Relaxed structures from a DFT study of these cases:
- a Se vacancy with added F near the interface of h-BN on monolayer WSe2
- a Se vacancy near the interface of h-BN on monolayer WSe2

They can include metastable forms and reference structures, such as a clean host or a free molecule. Learned potentials proposed many of the starting structures, and made any amorphous part.

A periodic cell (B84N84Se31W16, charge -2), relaxed in r2SCAN+rVV10:
215
Lattice="13.1978 0 0 0 11.4296 0 0 0 16.7688" pbc="T T T"
Se 5.744 4.407 1.408
Se 4.069 7.264 1.525
Se 7.395 7.262 1.532
Se 0.791 1.534 1.638
Se 4.079 1.536 1.582
Se 7.4 1.51 1.56
Se 10.684 1.535 1.636
Se 2.489 4.348 1.623
Se 8.975 4.342 1.626
Se 12.334 4.377 1.62
Se 0.78 7.24 1.601
Se 10.683 7.231 1.601
Se 2.432 10.114 1.607
Se 5.731 10.084 1.565
Se 9.044 10.105 1.606
Se 12.333 10.105 1.622
W 5.719 6.251 3.098
W 5.747 0.555 3.226
W 4.327 3.413 3.221
W 7.149 3.356 3.206
W 2.473 6.307 3.229
W 8.99 6.305 3.232
W 4.093 9.127 3.237
W 7.373 9.133 3.235
W 2.46 0.582 3.279
W 9.015 0.576 3.276
W 12.336 0.574 3.296
W 0.8 3.44 3.281
W 10.671 3.437 3.28
W 12.333 6.284 3.275
W 0.793 9.143 3.273
W 10.681 9.135 3.273
Se 0.81 1.538 4.946
Se 7.311 1.546 4.942
Se 10.662 1.538 4.944
Se 4.174 1.567 4.929
Se 2.597 4.371 4.867
Se 8.857 4.358 4.856
Se 0.818 7.224 4.918
Se 4.159 7.157 4.874
Se 7.297 7.164 4.865
Se 10.648 7.216 4.92
Se 2.466 10.085 4.928
Se 5.733 10.083 4.898
Se 9.008 10.079 4.925
Se 12.334 10.084 4.943
Se 12.333 4.39 4.951
B 7.008 0.931 8.338
B 4.651 1.747 8.326
N 6.065 2.019 8.327
B 2.295 2.564 8.341
B 8.894 2.564 8.341
N 3.708 2.836 8.327
B 6.537 3.379 8.3
N 7.951 3.651 8.326
B 4.18 4.197 8.299
N 5.594 4.468 8.284
B 1.824 5.013 8.337
B 8.423 5.012 8.317
N 3.238 5.286 8.326
N 9.838 5.286 8.349
B 6.066 5.829 8.297
N 7.481 6.1 8.319
B 3.71 6.646 8.318
B 10.308 6.646 8.348
N 5.124 6.918 8.323
B 1.352 7.462 8.349
B 7.951 7.461 8.325
N 2.766 7.735 8.345
B 5.594 8.278 8.325
N 7.009 8.551 8.337
N 4.651 9.366 8.348
B 5.123 10.727 8.347
B 2.767 0.114 8.376
B 9.365 0.114 8.378
N 4.18 0.385 8.363
N 10.779 0.386 8.383
B 0.41 0.932 8.369
N 1.825 1.203 8.375
N 8.424 1.202 8.361
B 11.25 1.747 8.366
N 12.664 2.02 8.374
N 10.308 2.837 8.364
B 13.135 3.381 8.372
N 1.351 3.652 8.351
B 10.78 4.197 8.367
N 12.193 4.469 8.408
B 12.665 5.828 8.376
N 0.881 6.1 8.365
N 11.723 6.918 8.371
N 9.365 7.734 8.352
B 12.193 8.278 8.361
N 0.409 8.551 8.367
B 3.237 9.095 8.358
B 9.835 9.095 8.37
N 11.25 9.366 8.373
B 0.882 9.912 8.379
B 7.48 9.912 8.359
N 2.295 10.183 8.405
N 8.893 10.183 8.401
B 11.722 10.727 8.372
N 6.537 11 8.357
N 13.136 11.001 8.382
N 2.761 0.122 11.626
N 9.36 0.122 11.629
B 4.175 0.394 11.616
B 10.774 0.394 11.636
N 0.404 0.938 11.639
N 7.003 0.938 11.611
B 1.819 1.21 11.629
B 8.417 1.21 11.618
N 4.646 1.755 11.607
N 11.245 1.755 11.637
B 6.061 2.027 11.603
B 12.659 2.027 11.638
N 2.29 2.571 11.621
N 8.889 2.571 11.617
B 3.704 2.843 11.607
B 10.303 2.843 11.628
N 6.532 3.387 11.594
N 13.131 3.387 11.634
B 1.347 3.66 11.625
B 7.946 3.66 11.604
N 4.175 4.204 11.596
N 10.774 4.204 11.629
B 5.589 4.476 11.593
B 12.188 4.476 11.632
N 1.818 5.02 11.618
N 8.417 5.02 11.606
B 3.232 5.292 11.605
B 9.831 5.292 11.62
N 6.061 5.837 11.591
N 12.659 5.837 11.632
B 0.876 6.109 11.626
B 7.474 6.109 11.6
N 3.704 6.653 11.604
N 10.303 6.653 11.625
B 5.118 6.925 11.598
B 11.717 6.925 11.632
N 1.347 7.469 11.626
N 7.946 7.47 11.608
B 2.761 7.742 11.617
B 9.36 7.742 11.621
N 5.589 8.286 11.605
N 12.188 8.286 11.637
B 0.404 8.558 11.634
B 7.003 8.558 11.609
N 3.232 9.102 11.62
N 9.831 9.102 11.63
B 4.646 9.374 11.613
B 11.245 9.374 11.637
N 0.875 9.919 11.637
N 7.474 9.919 11.616
B 2.29 10.191 11.628
B 8.889 10.191 11.625
N 5.118 10.735 11.614
N 11.717 10.735 11.641
B 6.532 11.007 11.613
B 13.131 11.007 11.64
N 5.589 4.475 14.799
B 6.061 5.835 14.84
B 2.762 0.12 14.888
B 9.36 0.12 14.89
N 4.176 0.392 14.878
N 10.774 0.392 14.909
B 0.405 0.938 14.923
B 7.004 0.938 14.883
N 1.82 1.209 14.903
N 8.419 1.209 14.879
B 4.647 1.754 14.884
B 11.245 1.754 14.923
N 6.06 2.026 14.867
N 12.659 2.026 14.921
B 2.291 2.571 14.907
B 8.888 2.571 14.898
N 3.704 2.843 14.878
N 10.303 2.843 14.908
B 6.531 3.388 14.852
B 13.131 3.387 14.909
N 1.347 3.658 14.904
N 7.945 3.658 14.872
B 4.176 4.204 14.855
B 10.774 4.204 14.901
N 12.188 4.475 14.879
B 1.82 5.019 14.902
B 8.417 5.019 14.885
N 3.233 5.292 14.869
N 9.832 5.292 14.892
B 12.66 5.835 14.898
N 0.876 6.107 14.896
N 7.475 6.107 14.859
B 3.704 6.652 14.876
B 10.303 6.652 14.907
N 5.119 6.924 14.853
N 11.718 6.924 14.902
B 1.347 7.468 14.905
B 7.945 7.468 14.888
N 2.76 7.741 14.881
N 9.359 7.741 14.896
B 5.589 8.284 14.879
B 12.188 8.285 14.92
N 0.404 8.558 14.909
N 7.003 8.558 14.876
B 3.232 9.101 14.881
B 9.83 9.101 14.899
N 4.646 9.373 14.879
N 11.245 9.373 14.915
B 0.877 9.918 14.903
B 7.475 9.918 14.878
N 2.29 10.19 14.865
N 8.889 10.19 14.863
B 5.118 10.734 14.887
B 11.717 10.734 14.923
N 6.533 11.007 14.875
N 13.132 11.007 14.915

A periodic cell (B84N84Se31W16, charge -2), relaxed in r2SCAN+rVV10:
215
Lattice="13.1978 0 0 0 11.4296 0 0 0 16.7688" pbc="T T T"
Se 7.501 3.706 1.407
Se 9.147 0.825 1.531
Se 10.796 3.703 1.538
Se 2.538 0.878 1.622
Se 5.829 0.943 1.618
Se 12.432 0.856 1.602
Se 0.879 3.721 1.604
Se 4.169 3.725 1.573
Se 9.051 6.536 1.601
Se 2.492 6.608 1.583
Se 5.805 6.598 1.551
Se 12.398 6.582 1.585
Se 0.866 9.449 1.614
Se 7.461 9.431 1.587
Se 10.758 9.415 1.596
Se 4.181 9.464 1.607
W 9.08 2.76 3.102
W 12.409 2.767 3.249
W 5.917 3 3.216
W 7.293 5.463 3.19
W 10.754 5.58 3.221
W 4.152 5.651 3.227
W 9.093 8.464 3.245
W 10.764 11.334 3.247
W 7.511 11.356 3.225
W 2.539 2.791 3.272
W 0.853 5.639 3.255
W 2.526 8.5 3.266
W 5.821 8.473 3.256
W 12.403 8.478 3.265
W 0.88 11.353 3.276
W 4.193 11.369 3.269
Se 9.002 6.451 4.838
Se 2.547 0.885 4.936
Se 12.403 0.87 4.92
Se 5.902 1.02 4.859
Se 9.089 0.954 4.878
Se 0.858 3.734 4.923
Se 10.65 3.688 4.865
Se 4.241 3.783 4.928
Se 5.807 6.509 4.926
Se 2.511 6.588 4.913
Se 12.371 6.557 4.908
Se 0.863 9.437 4.929
Se 10.734 9.421 4.921
Se 4.194 9.45 4.931
Se 7.469 9.45 4.906
B 8.876 0.285 8.317
N 10.291 0.557 8.338
B 6.518 1.101 8.307
N 7.932 1.373 8.308
B 4.163 1.918 8.334
B 10.761 1.918 8.323
N 5.576 2.191 8.318
N 12.175 2.191 8.348
B 8.404 2.733 8.288
N 9.818 3.005 8.315
B 6.048 3.551 8.295
N 7.462 3.823 8.277
B 3.692 4.367 8.337
B 10.29 4.366 8.31
N 5.106 4.64 8.326
N 11.705 4.64 8.338
B 7.934 5.183 8.291
N 9.348 5.454 8.314
B 5.577 6 8.321
B 12.175 6 8.339
N 6.992 6.272 8.319
B 9.818 6.815 8.319
N 11.232 7.089 8.347
B 7.462 7.632 8.32
N 8.876 7.905 8.328
N 6.518 8.72 8.345
B 9.348 9.266 8.346
B 6.991 10.081 8.331
N 8.405 10.354 8.338
N 6.048 11.169 8.34
B 2.278 0.286 8.357
N 3.692 0.557 8.36
B 13.118 1.101 8.352
N 1.334 1.374 8.366
B 1.805 2.735 8.366
N 3.219 3.006 8.351
B 12.647 3.551 8.354
N 0.863 3.823 8.397
B 1.335 5.183 8.368
N 2.749 5.455 8.365
N 0.393 6.272 8.36
B 3.22 6.816 8.353
N 4.633 7.089 8.356
B 0.863 7.633 8.355
N 2.277 7.906 8.365
B 5.104 8.449 8.361
B 11.703 8.449 8.363
N 13.117 8.72 8.367
B 2.749 9.266 8.373
N 4.162 9.538 8.401
N 10.761 9.538 8.39
B 0.392 10.081 8.361
N 1.806 10.355 8.37
B 4.634 10.897 8.361
B 11.232 10.897 8.361
N 12.647 11.169 8.368
N 2.276 0.29 11.628
N 8.874 0.29 11.6
B 3.69 0.562 11.62
B 10.289 0.562 11.606
N 6.518 1.106 11.598
N 13.117 1.106 11.623
B 1.333 1.378 11.625
B 7.932 1.378 11.593
N 4.161 1.923 11.611
N 10.76 1.923 11.603
B 5.575 2.195 11.598
B 12.174 2.195 11.614
N 1.804 2.739 11.622
N 8.403 2.739 11.584
B 3.218 3.011 11.615
B 9.817 3.011 11.593
N 6.046 3.555 11.589
N 12.645 3.555 11.615
B 0.861 3.828 11.62
B 7.46 3.828 11.586
N 3.69 4.372 11.611
N 10.289 4.372 11.596
B 5.104 4.644 11.6
B 11.703 4.644 11.609
N 1.333 5.188 11.623
N 7.932 5.188 11.585
B 2.747 5.46 11.619
B 9.346 5.46 11.593
N 5.575 6.005 11.601
N 12.174 6.005 11.616
B 0.39 6.277 11.623
B 6.989 6.277 11.595
N 3.218 6.821 11.622
N 9.817 6.821 11.602
B 4.633 7.093 11.614
B 11.231 7.093 11.612
N 0.862 7.637 11.628
N 7.46 7.637 11.602
B 2.276 7.91 11.627
B 8.874 7.91 11.604
N 5.104 8.454 11.617
N 11.703 8.454 11.62
B 6.518 8.726 11.609
B 13.117 8.726 11.627
N 2.747 9.27 11.63
N 9.346 9.27 11.609
B 4.161 9.542 11.622
B 10.76 9.542 11.615
N 0.39 10.086 11.63
N 6.989 10.087 11.608
B 1.804 10.359 11.63
B 8.403 10.359 11.605
N 4.633 10.903 11.619
N 11.231 10.903 11.617
B 6.046 11.175 11.608
B 12.645 11.175 11.623
B 8.406 2.737 14.839
B 6.052 3.554 14.847
N 7.464 3.825 14.792
B 7.936 5.185 14.841
B 2.28 0.288 14.911
B 8.879 0.288 14.88
N 3.695 0.56 14.896
N 10.294 0.56 14.87
B 6.522 1.104 14.88
B 13.12 1.104 14.903
N 1.336 1.377 14.9
N 7.935 1.377 14.859
B 4.166 1.921 14.894
B 10.764 1.921 14.881
N 5.579 2.194 14.869
N 12.178 2.193 14.888
B 1.808 2.737 14.888
N 3.222 3.008 14.884
N 9.82 3.008 14.854
B 12.65 3.554 14.881
N 0.866 3.826 14.859
B 3.695 4.369 14.887
B 10.292 4.369 14.87
N 5.109 4.642 14.863
N 11.707 4.643 14.874
B 1.337 5.185 14.885
N 2.752 5.457 14.884
N 9.35 5.457 14.855
B 5.58 6.003 14.876
B 12.178 6.003 14.894
N 0.395 6.274 14.892
N 6.994 6.274 14.861
B 3.222 6.819 14.896
B 9.82 6.818 14.887
N 4.636 7.091 14.878
N 11.234 7.091 14.886
B 0.866 7.635 14.908
B 7.465 7.635 14.886
N 2.28 7.908 14.9
N 8.878 7.908 14.882
B 5.107 8.452 14.88
B 11.705 8.452 14.888
N 6.521 8.723 14.881
N 13.12 8.723 14.9
B 2.752 9.269 14.896
B 9.35 9.268 14.88
N 4.165 9.54 14.863
N 10.764 9.54 14.856
B 0.394 10.084 14.909
B 6.993 10.084 14.89
N 1.809 10.357 14.906
N 8.408 10.357 14.88
B 4.637 10.9 14.886
B 11.235 10.9 14.878
N 6.051 11.172 14.879
N 12.65 11.172 14.891

A periodic cell (B84N84Se31W16), relaxed in HSE06+D3(BJ):
215
Lattice="13.1978 0 0 0 11.4296 0 0 0 16.7688" pbc="T T T"
Se 4.084 0.311 1.451
Se 0.805 0.29 1.59
Se 7.363 0.291 1.587
Se 10.682 0.301 1.62
Se 2.463 3.164 1.581
Se 5.698 3.17 1.581
Se 9.029 3.171 1.605
Se 12.333 3.176 1.605
Se 0.794 6.035 1.615
Se 4.084 6.038 1.6
Se 7.374 6.034 1.615
Se 10.683 6.033 1.621
Se 2.422 8.925 1.59
Se 5.741 8.918 1.588
Se 9.028 8.888 1.622
Se 12.333 8.883 1.623
W 4.082 2.098 3.18
W 0.812 2.206 3.226
W 7.35 2.206 3.224
W 5.716 5.071 3.249
W 4.082 7.97 3.229
W 2.542 10.858 3.189
W 5.628 10.854 3.187
W 10.682 2.214 3.255
W 2.452 5.068 3.25
W 9.023 5.075 3.26
W 12.344 5.078 3.26
W 0.797 7.948 3.263
W 7.37 7.949 3.262
W 10.681 7.937 3.272
W 9.014 10.79 3.263
W 12.351 10.788 3.264
Se 0.885 0.318 4.872
Se 7.282 0.319 4.871
Se 10.681 0.313 4.905
Se 2.487 3.091 4.865
Se 5.676 3.098 4.862
Se 9.005 3.154 4.888
Se 12.355 3.159 4.889
Se 0.808 6.024 4.904
Se 7.359 6.025 4.903
Se 10.683 6.02 4.908
Se 4.084 6.055 4.891
Se 9.017 8.893 4.917
Se 12.344 8.888 4.916
Se 2.483 8.978 4.873
Se 5.682 8.975 4.872
B 2.751 0.434 8.228
N 4.165 0.706 8.217
N 1.809 1.522 8.243
B 4.637 2.066 8.239
B 2.28 2.883 8.247
N 3.695 3.155 8.246
N 4.636 9.686 8.248
N 2.28 10.502 8.242
B 5.108 11.047 8.24
B 9.351 0.434 8.286
N 10.764 0.707 8.314
B 0.395 1.25 8.27
B 6.994 1.249 8.264
N 8.408 1.522 8.27
B 11.236 2.066 8.299
N 6.052 2.337 8.261
N 12.65 2.338 8.29
B 8.879 2.883 8.275
N 10.294 3.155 8.284
B 6.522 3.699 8.265
B 13.121 3.699 8.275
N 1.337 3.972 8.265
N 7.936 3.972 8.278
B 4.165 4.516 8.26
B 10.764 4.516 8.286
N 5.58 4.788 8.257
N 12.178 4.788 8.277
B 1.808 5.332 8.287
B 8.407 5.332 8.3
N 3.222 5.603 8.28
N 9.821 5.604 8.301
B 6.051 6.149 8.279
B 12.65 6.149 8.292
N 0.866 6.421 8.312
N 7.465 6.421 8.313
B 3.694 6.964 8.276
B 10.293 6.964 8.298
N 5.108 7.237 8.268
N 11.707 7.237 8.288
B 1.338 7.781 8.294
B 7.937 7.781 8.299
N 2.752 8.052 8.28
N 9.351 8.052 8.304
B 5.579 8.598 8.261
B 12.178 8.598 8.284
N 0.395 8.87 8.282
N 6.994 8.87 8.272
B 3.222 9.413 8.254
B 9.821 9.414 8.288
N 11.235 9.687 8.288
B 0.866 10.23 8.266
B 7.465 10.23 8.269
N 8.879 10.503 8.274
B 11.706 11.047 8.295
N 6.522 11.318 8.263
N 13.12 11.319 8.277
N 2.752 0.446 11.601
N 9.351 0.446 11.621
B 4.166 0.718 11.601
B 10.765 0.718 11.622
N 0.396 1.262 11.613
N 6.995 1.262 11.609
B 1.81 1.534 11.606
B 8.409 1.534 11.617
N 4.638 2.079 11.601
N 11.237 2.079 11.623
B 6.052 2.351 11.606
B 12.651 2.351 11.619
N 2.281 2.895 11.607
N 8.88 2.895 11.621
B 3.695 3.167 11.605
B 10.294 3.167 11.624
N 6.523 3.711 11.612
N 13.122 3.711 11.62
B 1.338 3.984 11.614
B 7.937 3.984 11.619
N 4.167 4.528 11.609
N 10.765 4.528 11.627
B 5.581 4.8 11.612
B 12.179 4.8 11.624
N 1.81 5.344 11.616
N 8.409 5.344 11.624
B 3.224 5.616 11.613
B 9.823 5.616 11.626
N 6.052 6.161 11.616
N 12.651 6.161 11.625
B 0.867 6.433 11.62
B 7.466 6.433 11.62
N 3.695 6.977 11.613
N 10.294 6.977 11.628
B 5.109 7.249 11.613
B 11.708 7.249 11.627
N 1.338 7.793 11.618
N 7.937 7.793 11.622
B 2.752 8.066 11.612
B 9.351 8.066 11.625
N 5.581 8.61 11.611
N 12.179 8.61 11.625
B 0.396 8.882 11.619
B 6.995 8.882 11.615
N 3.224 9.426 11.607
N 9.823 9.426 11.625
B 4.638 9.698 11.605
B 11.237 9.698 11.624
N 0.867 10.243 11.614
N 7.466 10.243 11.614
B 2.281 10.515 11.606
B 8.88 10.515 11.62
N 5.109 11.059 11.601
N 11.708 11.059 11.622
B 6.523 11.331 11.607
B 13.122 11.331 11.616
B 2.757 0.449 14.929
N 4.17 0.722 14.892
N 10.769 0.721 14.946
B 6.998 1.264 14.945
N 1.814 1.537 14.949
B 4.642 2.081 14.918
N 6.056 2.353 14.933
N 3.7 3.17 14.944
N 0.871 6.436 14.943
N 7.47 6.436 14.943
N 2.757 8.067 14.947
B 3.227 9.429 14.949
N 4.641 9.702 14.943
B 5.112 11.062 14.919
N 6.526 11.333 14.936
B 9.355 0.449 14.965
B 0.399 1.264 14.952
N 8.412 1.537 14.969
B 11.241 2.081 14.956
N 12.655 2.352 14.955
B 2.285 2.898 14.953
B 8.884 2.898 14.973
N 10.298 3.17 14.973
B 6.527 3.713 14.958
B 13.126 3.713 14.969
N 1.342 3.986 14.963
N 7.94 3.987 14.969
B 4.17 4.53 14.956
B 10.769 4.53 14.977
N 5.584 4.803 14.967
N 12.183 4.803 14.983
B 1.813 5.347 14.951
B 8.412 5.347 14.959
N 3.227 5.618 14.952
N 9.825 5.618 14.968
B 6.056 6.164 14.959
B 12.655 6.164 14.97
B 3.699 6.979 14.955
B 10.298 6.979 14.972
N 5.113 7.252 14.965
N 11.712 7.252 14.982
B 1.343 7.796 14.951
B 7.942 7.796 14.954
N 9.355 8.067 14.963
B 5.584 8.613 14.958
B 12.183 8.613 14.978
N 0.4 8.885 14.968
N 6.999 8.885 14.959
B 9.826 9.428 14.974
N 11.24 9.701 14.976
B 0.871 10.245 14.96
B 7.469 10.245 14.959
N 2.285 10.518 14.953
N 8.883 10.518 14.977
B 11.711 11.062 14.957
N 13.125 11.333 14.953

A periodic cell (B84N84Se31W16), relaxed in HSE06+D3(BJ):
215
Lattice="13.1978 0 0 0 11.4296 0 0 0 16.7688" pbc="T T T"
Se 5.553 8.846 1.448
Se 0.606 0.279 1.605
Se 3.931 0.267 1.581
Se 7.17 0.273 1.582
Se 10.496 0.272 1.606
Se 2.263 3.139 1.614
Se 5.549 3.141 1.6
Se 8.842 3.139 1.616
Se 12.147 3.137 1.62
Se 0.601 5.985 1.622
Se 3.893 6.026 1.587
Se 7.208 6.018 1.588
Se 10.499 5.991 1.623
Se 2.268 8.825 1.587
Se 8.828 8.824 1.586
Se 12.15 8.836 1.619
W 5.549 5.072 3.228
W 4.009 7.962 3.184
W 7.093 7.957 3.185
W 5.551 10.631 3.179
W 2.282 10.739 3.225
W 8.819 10.736 3.225
W 0.613 2.182 3.26
W 3.918 2.171 3.25
W 7.184 2.176 3.251
W 10.489 2.177 3.26
W 12.148 5.039 3.271
W 2.266 5.052 3.261
W 8.839 5.053 3.263
W 0.619 7.891 3.262
W 10.482 7.894 3.262
W 12.152 10.748 3.255
Se 3.955 0.192 4.864
Se 7.147 0.198 4.862
Se 0.63 0.261 4.888
Se 10.471 0.254 4.888
Se 2.277 3.13 4.904
Se 8.828 3.13 4.904
Se 12.148 3.124 4.908
Se 5.548 3.159 4.891
Se 0.613 5.989 4.914
Se 10.489 5.997 4.916
Se 3.952 6.082 4.87
Se 7.146 6.078 4.871
Se 12.151 8.848 4.906
Se 2.351 8.852 4.869
Se 8.746 8.85 4.871
N 5.166 7.257 8.239
B 5.637 8.618 8.23
N 7.051 8.89 8.238
B 3.28 9.434 8.246
N 4.694 9.707 8.229
B 2.809 0.455 8.266
B 9.408 0.455 8.278
N 4.223 0.727 8.28
N 10.822 0.727 8.306
B 0.452 1.27 8.29
B 7.051 1.27 8.278
N 1.866 1.543 8.272
N 8.465 1.543 8.272
B 4.695 2.087 8.279
B 11.294 2.087 8.298
N 6.109 2.358 8.281
N 12.708 2.358 8.299
B 2.337 2.904 8.274
B 8.936 2.904 8.278
N 3.752 3.175 8.271
N 10.351 3.176 8.285
B 6.58 3.72 8.273
B 13.178 3.72 8.288
N 1.394 3.993 8.287
N 7.993 3.993 8.283
B 4.223 4.536 8.269
B 10.821 4.536 8.29
N 5.637 4.809 8.259
N 12.236 4.809 8.282
B 1.866 5.353 8.296
B 8.465 5.353 8.296
N 3.279 5.624 8.283
N 9.878 5.624 8.305
B 6.109 6.169 8.26
B 12.708 6.169 8.291
N 0.924 6.442 8.309
N 7.523 6.442 8.288
B 3.752 6.985 8.263
B 10.351 6.985 8.289
N 11.765 7.257 8.281
B 1.395 7.802 8.286
B 7.994 7.802 8.268
N 2.809 8.073 8.27
N 9.408 8.073 8.277
B 12.236 8.618 8.277
N 0.453 8.89 8.274
B 9.879 9.435 8.27
N 11.293 9.707 8.283
B 0.923 10.251 8.273
B 7.522 10.251 8.254
N 2.337 10.524 8.252
N 8.937 10.524 8.258
B 5.165 11.067 8.262
B 11.764 11.068 8.298
N 6.579 11.339 8.275
N 13.178 11.339 8.298
N 2.805 0.456 11.612
N 9.404 0.456 11.618
B 4.22 0.729 11.609
B 10.819 0.729 11.622
N 0.449 1.273 11.622
N 7.048 1.273 11.611
B 1.863 1.545 11.618
B 8.462 1.545 11.616
N 4.691 2.089 11.611
N 11.29 2.089 11.625
B 6.105 2.361 11.611
B 12.704 2.361 11.625
N 2.334 2.906 11.618
N 8.933 2.906 11.62
B 3.748 3.178 11.614
B 10.347 3.178 11.624
N 6.576 3.722 11.613
N 13.175 3.722 11.626
B 1.392 3.994 11.621
B 7.99 3.994 11.617
N 4.22 4.538 11.612
N 10.819 4.538 11.625
B 5.634 4.811 11.611
B 12.233 4.811 11.626
N 1.863 5.355 11.619
N 8.462 5.355 11.617
B 3.277 5.627 11.613
B 9.876 5.627 11.621
N 6.105 6.171 11.608
N 12.704 6.171 11.624
B 0.92 6.443 11.62
B 7.519 6.443 11.611
N 3.748 6.988 11.608
N 10.347 6.988 11.62
B 5.162 7.26 11.605
B 11.761 7.26 11.622
N 1.391 7.804 11.616
N 7.99 7.804 11.609
B 2.806 8.076 11.609
B 9.405 8.076 11.615
N 5.634 8.621 11.601
N 12.233 8.621 11.621
B 0.449 8.893 11.618
B 7.048 8.893 11.605
N 3.277 9.437 11.606
N 9.876 9.437 11.616
B 4.691 9.709 11.603
B 11.29 9.709 11.62
N 0.92 10.253 11.617
N 7.519 10.253 11.607
B 2.334 10.525 11.611
B 8.933 10.525 11.613
N 5.162 11.07 11.604
N 11.761 11.07 11.622
B 6.576 11.342 11.607
B 13.175 11.342 11.621
N 4.221 0.725 14.925
N 10.82 0.725 14.947
B 7.049 1.268 14.947
B 4.693 2.085 14.944
N 6.107 2.356 14.948
B 1.864 5.351 14.95
B 8.463 5.351 14.945
N 3.277 5.622 14.938
B 6.107 6.167 14.943
N 0.922 6.44 14.947
N 7.521 6.44 14.926
B 3.749 6.982 14.937
N 5.164 7.255 14.938
B 7.992 7.799 14.934
N 2.808 8.071 14.938
N 9.406 8.071 14.947
B 5.635 8.616 14.933
N 7.049 8.888 14.935
B 3.278 9.432 14.941
N 4.691 9.705 14.925
B 7.52 10.249 14.942
B 5.163 11.066 14.921
N 6.577 11.337 14.926
B 2.807 0.452 14.952
B 9.406 0.452 14.961
B 0.45 1.267 14.963
N 1.864 1.54 14.97
N 8.463 1.54 14.969
B 11.292 2.085 14.964
N 12.706 2.356 14.967
B 2.335 2.901 14.97
B 8.934 2.901 14.973
N 3.75 3.173 14.964
N 10.349 3.173 14.979
B 6.577 3.717 14.96
B 13.176 3.717 14.977
N 1.392 3.99 14.969
N 7.991 3.99 14.963
B 4.221 4.534 14.956
B 10.819 4.534 14.976
N 5.635 4.806 14.963
N 12.234 4.806 14.987
N 9.876 5.622 14.953
B 12.706 6.167 14.973
B 10.348 6.982 14.959
N 11.762 7.255 14.977
B 1.393 7.799 14.951
B 12.234 8.616 14.974
N 0.45 8.888 14.97
B 9.877 9.432 14.96
N 11.29 9.705 14.966
B 0.921 10.249 14.963
N 2.335 10.521 14.961
N 8.934 10.521 14.964
B 11.762 11.066 14.953
N 13.176 11.336 14.951
